{"compound": "c-BN(001) covered by Ta2B", "method": "r²SCAN with HSE06 band edges", "remark": "this method failed its lab check", "electron barrier [eV]": 1.81, "hole barrier [eV]": 3.97}